DFT results

We ran GGA-PBEsol on Chevrel-phase UMo$_{6}$S$_{8}$ and found that its average DOS within approximately ±0.4 eV of the Fermi level is 0.521 states/eV per atom, its spin polarization around the Fermi energy is 76.96 % and its largest atomic spin magnetic moment is 1.950 Bohr magnetons.
We ran BEEF-vdW on Au substituting for Mo in MoAl5 [R-3c] (1 in 8) and found that its average DOS within approximately ±0.4 eV of the Fermi level is 0.330 states/eV per atom.